Computed values

Formula  Case  Theory  Remark  In 3d5/2 chemical shift referenced to the substrate's own In 3d5/2 line [eV]
bixbyite-phase In2O3(111) after hydroxylation, with 3.4 OH/nm² in bridging positions  surface In atom (bonded to 5 O, and to Br of the adsorbate; 1.6 Å below the adsorbate-free surface's top heavy atom) beside reacted HBr (split into Br (on In) and H (on O)), coverage 0.56 × 10¹⁴ cm⁻²  PBEsol ΔSCF on r²SCAN+rVV10 geometries  its lab check passed, but had no case like this; other products may be lower  0.58